- Ga₂TeSe (No. 164), sheet, 4 monolayers: DFT (LDA) electron affinity χ 4.11 eV
- KYF₄ (potassium yttrium tetrafluoride) (No. 166), (112̄0)-oriented surface, 7.9-Å-thick slab: HSE06@PBE electron affinity χ 0.92 eV